Calculated properties

Task: estimate the DFT (LDA) result for monoclinic InSe (space group C2/m).
Answer: shear modulus (Hill average) 22.01 GPa, Young's modulus (Hill average) 56.98 GPa and Poisson's ratio (Hill average) 0.294

Task: estimate the rev-vdW-DF2 result for ordered W0.5Mo0.5Se2 (space group P-6m2).
Answer: shear modulus (Hill average) 36.41 GPa, Young's modulus (Hill average) 87.88 GPa, elastic constant C11 184.0 GPa, elastic constant C12 39.91 GPa and elastic constant C13 11.68 GPa

Q: What does MACE-MPA-0 (machine-learned potential) give for Ni6FeMn (space group Pmm2)?
A: The shear modulus (Hill average) is 83.42 GPa, the Young's modulus (Hill average) is 217.6 GPa, the Poisson's ratio (Hill average) is 0.304, the longitudinal speed of sound in a polycrystal is 5.891 km/s, the transverse speed of sound in a polycrystal is 3.126 km/s and the elastic Debye temperature is 464.1 K.

Q: What does PET-OMat-S (machine-learned potential) give for Zn2FeNb (space group P4/mmm)?
A: The shear modulus (Hill average) is 51.60 GPa, the Young's modulus (Hill average) is 136.2 GPa, the elastic constant C11 is 199.2 GPa, the elastic constant C12 is 80.50 GPa, the elastic constant C13 is 104.2 GPa and the elastic constant C33 is 158.8 GPa.

Q: What does PET-OMAD-S (machine-learned potential) give for NbBiAs2I2 (space group Imm2)?
A: The shear modulus (Hill average) is 10.70 GPa and the Young's modulus (Hill average) is 26.14 GPa.

Task: estimate the MACE-MPA-0 (machine-learned potential) result for CuPdCo (space group P-3m1).
Answer: shear modulus (Hill average) 66.80 GPa, Young's modulus (Hill average) 176.5 GPa, elastic constant C11 275.9 GPa, elastic constant C12 123.5 GPa, elastic constant C13 94.96 GPa and elastic constant C33 302.2 GPa

Task: estimate the PET-OMat-S (machine-learned potential) result for AlGaInP3 (space group P3m1).
Answer: shear modulus (Hill average) 40.09 GPa, Young's modulus (Hill average) 101.2 GPa, elastic constant C11 128.6 GPa, elastic constant C12 42.96 GPa, elastic constant C13 37.08 GPa and elastic constant C33 148.0 GPa

Q: What does SevenNet-0 (machine-learned potential) give for ordered K0.5Na0.5GaO2 (space group P-1)?
A: The shear modulus (Hill average) is 48.71 GPa, the Young's modulus (Hill average) is 127.8 GPa, the highest zone-centre vibration of the computed cell is 541.9 cm⁻¹, the energy relative to the C2/m order is 2.323 meV/atom, the Poisson's ratio (Hill average) is 0.312 and the longitudinal speed of sound in a polycrystal is 6.192 km/s.

Q: What does MACE-MPA-0 (machine-learned potential) give for ordered HgS0.5Se0.5 (space group R-3m)?
A: The shear modulus (Hill average) is 18.20 GPa, the Young's modulus (Hill average) is 49.58 GPa, the elastic constant C11 is 83.89 GPa, the elastic constant C12 is 47.82 GPa, the elastic constant C13 is 47.06 GPa and the elastic constant C33 is 87.22 GPa.

Q: What does PET-OMAD-S (machine-learned potential) give for ordered AlP0.6As0.2Sb0.2 (space group R3m)?
A: The shear modulus (Hill average) is 34.84 GPa, the Young's modulus (Hill average) is 89.83 GPa, the Poisson's ratio (Hill average) is 0.289, the Vickers hardness (empirical estimate) is 5.261 GPa, the longitudinal speed of sound in a polycrystal is 6.115 km/s and the transverse speed of sound in a polycrystal is 3.330 km/s.

Task: estimate the MACE-MPA-0 (machine-learned potential) result for NbTiN2 (space group Imma).
Answer: shear modulus (Hill average) 120.5 GPa, Young's modulus (Hill average) 316.6 GPa, Poisson's ratio (Hill average) 0.314, longitudinal speed of sound in a polycrystal 8.052 km/s, transverse speed of sound in a polycrystal 4.194 km/s and elastic Debye temperature 643.6 K

Q: What does DFT-PBE give for Si?
A: The shear modulus (Hill average) is 63.62 GPa, the Young's modulus (Hill average) is 154.3 GPa, the elastic constant C11 is 154.8 GPa, the elastic constant C12 is 56.74 GPa and the elastic constant C44 is 75.75 GPa.
Measurements on Si (Fd-3m) find a shear modulus of 66.6 GPa (isotropic aggregate from single-crystal elastic data), a Young's modulus of 163 GPa, a C11 of 165.7 GPa (single crystal, 298 K, adiabatic), a C12 of 63.9 GPa (diamond, single crystal, pure) and a C44 of 80 GPa (cubic).